First-principles data

| crystal | space group | functional | average first-shell bond length around the Br site [angstrom] |
|---|---|---|---|
| Bi₂Sb₂P₃Br₃ | Cm, #8 | PBEsol | 2.818 |